Computed values

rhombohedral Hg2Zn3STe4 (R3m) by PBEsol → volume 28.7 Å3/atom
rhombohedral KBe2BO3F2 (R32), initial structure: C2 by rSCAN (remark: doubtful: it includes the strain energy of another functional's geometry) → total energy with respect to the R-3c structure 0.010 meV/atom
tetragonal RbNa2AgO2 (I4/mmm) by MACE-MPA-0 (machine-learned potential) (remark: without LO-TO splitting) → highest optical phonon frequency at Γ 497 1/cm
orthorhombic Ce2FeGe4 (Amm2), ε = +2% along [100], all other strain components zero by r2SCAN → DOS near E_F (about ±0.2 eV) 1.108 states/eV per atom, spin polarization near the Fermi level 29.98 %, maximum local spin moment 1.859 μB
orthorhombic RuIrNi2Al4 (Pmm2), +1.5% (001) biaxial strain by TPSS (remark: doubtful: the k-mesh, or the interpolation on it, may be too coarse) → DOS near E_F (about ±0.2 eV) 0.429 states/eV per atom
UBi2 (Pnma) by MACE-MPA-0 (machine-learned potential) (remark: without LO-TO splitting) → highest optical phonon frequency at Γ 120 1/cm
trigonal VW3S7Te (P3m1) by rVV10 → volume 19.3 Å3/atom
FeNi5As (P4/mmm), at 2.5 GPa by HSE06 → calculated E_g 0.00 eV
hexagonal InGaS3 (P61), -2% (0001) biaxial strain by r2SCAN → conduction-band effective mass 0.25 m0
monoclinic Ta3MnO8 (Cm) by HSE06 (remark: not the ground state) → calculated E_g 0.00 eV
rhombohedral Co2Pd2Ni3 (R3m) by SevenNet-l3i5 (machine-learned potential) → elastic constant C44 28.56 GPa, Voigt-Reuss-Hill Poisson ratio ν_VRH 0.363, longitudinal acoustic velocity (polycrystalline average) 5.305 km/s, polycrystalline transverse sound velocity 2.459 km/s, Debye temperature from elastic constants 356.6 K
monoclinic La3Zn2Cd4 (C2/m) by SevenNet-0 (machine-learned potential) → isotropic shear modulus μ (Hill approximation) 12.50 GPa, VRH-averaged elastic modulus E 34.32 GPa, Voigt-Reuss-Hill Poisson ratio ν_VRH 0.373, longitudinal acoustic velocity (polycrystalline average) 2.953 km/s, polycrystalline transverse sound velocity 1.330 km/s, Debye temperature from elastic constants 150.7 K